## AgGaTe2 in Amm2, on the lattice of AgAlTe2
DFT-PBEsol results
DOS near EF (about ±0.4 eV): 0.269 states/eV per atom

## Hf3Cr2In3 in Immm, spins alternating (110) planes
DFT-r2SCAN results
DOS near EF (about ±0.4 eV): 0.709 states/eV per atom
maximum local spin moment: 3.022 μ_B

## W6CoPtNi4 in Amm2, -4.5% biaxial strain in the (100) plane, other dimensions held
DFT (LDA) results
DOS near EF (about ±0.4 eV): 0.741 states/eV per atom

## La3V2N6 in I4/mmm
DFT-r2SCAN results
DOS near EF (about ±0.4 eV): 0.234 states/eV per atom

## AlVO3 in C2/m, spins up-up-down
vdW-DF2 results
DOS near EF (about ±0.4 eV): 0.381 states/eV per atom
spin polarization near EF: 36.84 %
maximum local spin moment: 1.661 μ_B
energy with respect to the calculation started from parallel spins: 17.36 meV per V atom

## CoPd3Au2Sn8 in Pm
DFT-HSE06 results
DOS near EF (about ±0.4 eV): 0.313 states/eV per atom

## Y2BiTe in P4/mmm
TM results
DOS near EF (about ±0.4 eV): 0.408 states/eV per atom

## Zr2W3TiC6 in P4mm
DFT-PBEsol results
DOS near EF (about ±0.4 eV): 0.379 states/eV per atom

## Ba2SrCu3As3 in R32, R32 order with 42% unlike pairs
DFT-r2SCAN results
DOS near EF (about ±0.4 eV): 0.221 states/eV per atom
energy difference ΔE with respect to the R32 arrangement having 67% dissimilar-atom pairs: -4.556 meV atom⁻¹

## Pt3CoCu6Al2 in Cm
DFT-HSE06 results
DOS near EF (about ±0.4 eV): 0.234 states/eV per atom
spin polarization near EF: 1.49 %
maximum local spin moment: 2.099 μ_B

## Au5Co in Cmmm, spins ferromagnetic
DFT-PBEsol results
DOS near EF (about ±0.4 eV): 0.856 states/eV per atom
spin polarization near EF: -66.12 %
maximum local spin moment: 1.747 μ_B

## Ti3TaMn4 in Fmmm
r²SCAN+rVV10 results
DOS near EF (about ±0.4 eV): 1.071 states/eV per atom
E − E(Pmmm ordering): -4.326 meV atom⁻¹